Computed values

RhCo2NiAl4 (space group R-3m), (10-10) surface, 5.9 Å film
functional: PBEsol
D(E) averaged from about 0.2 eV below to about 0.2 eV above EF: 0.432 states/eV per atom
maximum spin magnetic moment on a single atom: 0.001 μB

tetragonal SnGeSi4N8 (space group I-4), neutral point defect Ge_Si, pure-element reservoirs, 28-atom supercell
functional: r2SCAN
E_f: 2.6 eV

monoclinic CaNi2In2 (space group C2/m), (010) face, d_slab = 8.0 Å
functional: rev-vdW-DF2
remark: doubtful: it includes the strain energy of another functional's geometry
γ_surf: 1.1 J/m²

cubic CrIr3 (space group Pm-3m), (111) face, d_slab = 4.4 Å
functional: PBEsol
γ_surf: 2.8 J/m²

orthorhombic SrCaZnP2 (space group Cmc21), (100) face, d_slab = 8.2 Å
functional: SCAN+rVV10
electron affinity χ: 2.7 eV

Rb2PBr5, slab model of the (100) surface, ~12 Å thick, indexed on the ordered crystal's axes, outermost Br replaced by Cl
functional: HLE17
electron affinity χ: 4.5 eV

MgHf4InC2 (space group P-6m2), Hg substituting for In, 1 in 4
functional: vdW-DF3-opt2
D(E) averaged from about 0.4 eV below to about 0.4 eV above EF: 0.526 states/eV per atom

rhombohedral CuSiAsS (space group R3m), (11-20) face, d_slab = 7.5 Å
functional: v2-sregTM
valence band maximum below the vacuum level: 5.3 eV

Ba2LaRh (space group P4/nmm), (100) surface, 10.2 Å film
functional: HSE06
calculated band-gap energy: 0.0 eV

Na4PtO4 (space group I4/m)
functional: r2SCAN
crystallographic density Dx: 4.968 g/cm^3
average nearest-neighbor distance: 2.088 Å
a: 7.095 Å
c: 4.661 Å
mean Na–neighbor distance (4 nearest neighbors): 2.327 Å

Y2Nb2C3 (space group C2/m)
functional: PBEsol
Debye temperature from elastic wave velocities: 553.6 K

Ge6AsNO8F6 (space group R3)
functional: r2SCAN+rVV10
crystallographic density Dx: 3.884 g/cm^3
average nearest-neighbor distance: 1.708 Å
a: 11.30 Å
c: 8.886 Å
mean N–neighbor distance (3 nearest neighbors): 1.265 Å
mean As–neighbor distance (3 nearest neighbors): 1.728 Å

orthorhombic In3Al3B2N8 (space group Cmm2), point defect Sn_In (site 2 of 2), sublattice concentration 1/6
functional: optB86b-vdW
remark: doubtful
net spin magnetization integrated over the cell: 0.498 μB
maximum spin magnetic moment on a single atom: 0.053 μB

Rb3O4F (space group I4/mmm), (110) surface, 11.4 Å film
functional: SevenNet-l3i5 (machine-learned potential)
γ_surf: 0.1 J/m²

KCuTe (space group P-6m2)
functional: PBEsol
me*: 0.10 m_0

rhombohedral MgCN2 (space group R-3m), point defect Rh_Mg, sublattice concentration 1/16
functional: PBEsol
calculated largest gap near EF: 1.500 eV
calculated gap between the highest occupied and lowest unoccupied levels: 0.000 eV

tetragonal Ti5Ru4Pd (space group P4/mmm), neutral point defect V_Pd, simulation box of 40 atoms
functional: PBEsol
D(E) averaged from about 0.4 eV below to about 0.4 eV above EF: 0.558 states/eV per atom

monoclinic MgLaNi2Si2 (space group C2/m)
functional: r2SCAN
D(E) averaged from about 0.4 eV below to about 0.4 eV above EF: 0.571 states/eV per atom

tetragonal La4YSe5 (space group I4/mmm), (110) face, d_slab = 8.9 Å
functional: vdW-DF2
remark: doubtful: it includes the strain energy of another functional's geometry
γ_surf: 0.5 J/m²

triclinic NaMoO2 (space group P-1), vanadium atom occupying a Mo lattice site (site 2 of 2), sublattice concentration 1/8
functional: r2SCAN
D(E) averaged from about 0.4 eV below to about 0.4 eV above EF: 0.145 states/eV per atom

Ni2CuAl4 (space group R-3m)
functional: r2SCAN
a: 4.059 Å
c: 19.59 Å
crystallographic density Dx: 5.147 g/cm^3
average nearest-neighbor distance: 2.435 Å
min. internuclear distance: 2.416 Å

orthorhombic Cu2SiSeTe2 (space group Cmc21)
functional: LDA
remark: doubtful
me*: 0.08 m_0

Mo2Si5C7 (space group R3m)
functional: HISS
D(E) averaged from about 0.4 eV below to about 0.4 eV above EF: 0.199 states/eV per atom

tetragonal La5GaAl2 (space group I4/mcm)
functional: PBEsol
D(E) averaged from about 0.4 eV below to about 0.4 eV above EF: 1.090 states/eV per atom